Task: estimate the r²SCAN with HSE06 band edges result for an Y antisite on the Ga site in yttrium gallium garnet (Y3Ga5O12) (Wyck. 16a, frac. coords. 0 0 0, most defect-favoring growth limit).
Answer: formation energy with Fermi level in mid gap 0.59 eV

Q: What does r²SCAN with HSE06 band edges give for N vacancy in Ca4PdN2 (Cmcm) (in the growth that favours it most) (remark: further charges may be stable)?
A: The formation energy with Fermi level in mid gap is 0.05 eV.